Simulation summary

La3Sb2S (P-3m1), neutral S-on-Sb antisite, 24-atom cell, from the pure elements / PET-OMAD-S (machine-learned potential) / energy of formation: -1.8 eV
Hf3TiS4Se4, tellurium incorporated on the sulfur sublattice (site 4 of 4) in a sheet, 1 in 12 / optB88-vdW / ionization potential: 6.0 eV
Rh4Pt5Zn (P4/mmm), (101) surface, 8.1 Å film / MACE-MPA-0 (machine-learned potential) / surface energy: 2.0 J/m²
HfRhCuZn (F222) / r2SCAN meta-GGA / length of lattice vector a: 5.620 Å / cell length b: 5.622 Å / c-axis lattice parameter: 7.497 Å / D_calc: 11.51 g/cm³ / average nearest-neighbor distance: 2.732 Å / mean bond length at the Hf site for 12-fold coordination: 2.758 Å